hybrid DFT (HSE06) gives Cu2CdSiSe4 (Pmn2_1, #31) (+2% uniaxial strain along [010]) a frequency of the lowest Γ-point optical mode (negative values denote imaginary frequencies) of 43.91 cm⁻¹.
BEEF-vdW predicts that Mo2RhNi (Pmmm, #47) has a frequency of the lowest Γ-point optical mode (negative values denote imaginary frequencies) of 124.0 cm⁻¹.
DFT (PBEsol) predicts that cubic triiron tetraoxide (+1.5% uniaxial strain along [001]) (remark: doubtful) has a frequency of the lowest Γ-point optical mode (negative values denote imaginary frequencies) of 169.9 cm⁻¹.
DFT (PBEsol) predicts that L12 TaCo3 (-0.75% biaxial strain in the (001) plane) has a frequency of the lowest Γ-point optical mode (negative values denote imaginary frequencies) of 171.8 cm⁻¹.